Calculated properties

| formula | symmetry | case | functional | remark | result |
|---|---|---|---|---|---|
| orthorhombic ZnCdO2 | Cmc21, #36 | - | r2SCAN meta-GGA | - | average longitudinal optical (LO) phonon energy 58 meV |
| triclinic NH4Ge3O8B | P-1, #2 | hole carriers | HSE06+SOC | The holes are so heavy that they may hop rather than move in bands, which the calculation assumes | Seebeck coefficient at 600 K and a carrier concentration of 1e+18 cm⁻³ 773 μV K⁻¹; Seebeck coefficient at 600 K and a carrier concentration of 1e+19 cm⁻³ 575 μV K⁻¹; Seebeck coefficient at 600 K and a carrier concentration of 1e+20 cm⁻³ 376 μV K⁻¹; Seebeck coefficient at 600 K and a carrier concentration of 1e+21 cm⁻³ 172 μV K⁻¹ |
| monoclinic GaNa3B4O9 | P21/m, #11 | T/K = 300 | r2SCAN meta-GGA | - | 100 × F_cubic/F_harmonic at classical thermal displacements 13; percentage contribution of four-phonon processes to the scattering of heat-carrying phonons 9; Wigner coherence term as a percentage of total κ_L 12 |
| cubic ZrOS | - | - | r2SCAN meta-GGA | - | specific heat c_v at 298 K 0.442 J g⁻¹ K⁻¹ |